First-principles data

Within HSE, KGaSnS4 (I-4) (+1.5% biaxial strain in the (001) plane, other dimensions held) is found to have a calculated smallest direct gap of 3.430 eV. As measured, unstrained KGaSnS4 (cubic, Pa-3) has a band gap of 2.1 eV.
Within GGA-PBEsol, SrCu2Te2 (#69) is found to have a frequency of the highest optical mode at Γ in the computed cell of 158.4 cm^-1.
α-zinc diphosphide (#96) (under biaxial strain of +1% in the (001) plane) was studied in GGA-PBEsol (remark: without LO-TO splitting), where its top zone-centre optical mode equals 470 cm^-1.
Within r²SCAN, A15 Cr3Ge (ε_biax = -3% in the (001) plane, all other strains zero) is found to have an average nearest-neighbor distance of 2.282 Å, a minimum distance from Cr to its nearest neighbors of 2.193 Å and a maximum first-shell bond length around chromium of 2.761 Å.
In2GaAl3N6 (P3m1) was studied in SOGGA, where its CBM effective mass equals 0.17 mₑ.
Mg6GeO8 (#225) was studied in r²SCAN, where its frequency of the lowest Γ-point optical mode (negative values denote imaginary frequencies) equals 212.5 cm^-1, its mean κ_lat (T = 300 K) equals 15.84 W m-1 K-1 and its orientation-averaged phonon thermal conductivity at 300 K for isotopically pure material equals 16.31 W m-1 K-1.
Within LAK, InAl3As3Sb (#156) is found to have a CBM effective mass of 0.12 mₑ.
Within r²SCAN, Ti2MnB6 (#166) is found to have a DOS within ~0.2 eV of EF of 0.353 states/eV per atom, a spin polarisation near the Fermi level of 68.62 % and a largest on-site spin moment of 3.019 μ_B.
Within GGA-PBEsol, Y2LaGaN (P4/mmm) is found to have an atomic volume of 22.2 Å^3/atom.
Within HSE, Ca4ClF7 (Pm) is found to have a calculated smallest direct gap of 7.350 eV.
TaTi2N3 (#38) was studied in HSE, where its ΔEf equals -1.38 eV per atom.
CdPt5As (#123) was studied in RPA@r²SCAN, where its ΔEf equals -0.29 eV per atom.
Within WC, BaCaMo2O8 (#82) is found to have a CBM effective mass of 2.33 mₑ.
InPdAu6 (#139) was studied in PET-OMat-S (machine-learned potential), where its bulk modulus B equals 126 GPa.
Within r²SCAN, Mg4VSbAs6 (#8) (cell parameters taken from Mg4VPAs6) is found to have a frequency of the lowest Γ-point optical mode (negative values denote imaginary frequencies) of 31.82 cm^-1.
Tl2HfZrS4Cl2 (Pm) was studied in r²SCAN+SOC, where its ΔEf equals -1.53 eV per atom.
Cd3Zn2Te5 (#160) was studied in HSE (remark: without LO-TO splitting), where its top zone-centre optical mode equals 185 cm^-1.
Within PET-OMAD-S (machine-learned potential), antiperovskite Ti3AlC is found to have an atomic volume of 14.2 Å^3/atom.
NaSr2AcTe2Se2 (#10) was studied in HSE, where its calculated Eg equals 2.11 eV.
Cd3Zn2Se2Te3 (R3m) (-0.75% biaxial strain in the (0001) plane) was studied in r²SCAN+D3(BJ), where its calculated smallest direct gap equals 0.824 eV.
Within TASK, Ba2AuAs (#166) is found to have a calculated smallest direct gap of 1.444 eV.
Within r²SCAN, Pb2SnSTe2 (#156) (under biaxial strain of -0.8% in the (0001) plane) is found to have a frequency of the lowest Γ-point optical mode (negative values denote imaginary frequencies) of 33.81 cm^-1.
Within MACE-MPA-0 (machine-learned potential), Sc4RhPd3 (#123) is found to have a G_Hill of 37.23 GPa, a Hill-averaged Young's modulus of 100.2 GPa, an elastic constant C11 of 150.4 GPa, an elastic constant C12 of 85.52 GPa, an elastic constant C13 of 89.20 GPa and an elastic constant C33 of 141.9 GPa.
KRuSe2 (#160) was studied in PET-OMat-S (machine-learned potential), where its elastic constant C44 equals 21.24 GPa, its Voigt-Reuss-Hill Poisson ratio ν_VRH equals 0.324, its polycrystalline longitudinal elastic wave velocity vl equals 3.850 km s⁻¹, its aggregate shear-wave velocity VS equals 1.964 km s⁻¹ and its Debye temperature from elastic wave velocities equals 228.2 K.
Ag2ZnGeS3Se (#8) was studied in optB88-vdW, where its calculated smallest direct gap equals 0.269 eV.
Cs3Li3P2 (#166) was studied in WC, where its CBM effective mass equals 0.22 mₑ.
Within GGA-PBEsol, LaFeAl4Ge2 (#166) is found to have a ΔEf of -0.35 eV per atom.
Cs2LiBiCl6 (#225) was studied in SCAN+rVV10, where its calculated Eg equals 3.90 eV.
Within PET-OMAD-S (machine-learned potential), monoclinic hafnium dioxide (uniaxial strain ε = +3% along [001]) is found to have a mean κ_lat (T = 300 K) of 10.04 W m-1 K-1 and an orientation-averaged phonon thermal conductivity at 300 K for isotopically pure material of 10.07 W m-1 K-1. In the lab, unstrained HfO2 (monoclinic, P21/c) shows a thermal conductivity of 1.14 W/(m K).
Ti2ZrMo2 (#166) was studied in r²SCAN, where its density equals 7.223 g/cc, its average nearest-neighbor distance equals 2.675 Å, its a-axis lattice constant equals 4.588 Å, its lattice parameter c equals 14.33 Å and its average of the 14 shortest interatomic distances from the Zr site equals 3.026 Å.
Within r²SCAN, ScAl3N4 (P3m1) (+0.5% biaxial strain in the (0001) plane) is found to have a frequency of the lowest Γ-point optical mode (negative values denote imaginary frequencies) of 124.9 cm^-1, a mean κ_lat (T = 300 K) of 92.28 W m-1 K-1, an in-plane (⊥ c) lattice thermal conductivity at 300 K of 117.2 W m-1 K-1, a κL along the c axis at 300 K of 42.45 W m-1 K-1 and an orientation-averaged phonon thermal conductivity at 300 K for isotopically pure material of 92.35 W m-1 K-1.
Within GGA-PBEsol, MnFeAgAl3 (#139) is found to have a frequency of the lowest Γ-point optical mode (negative values denote imaginary frequencies) of 67.33 cm^-1.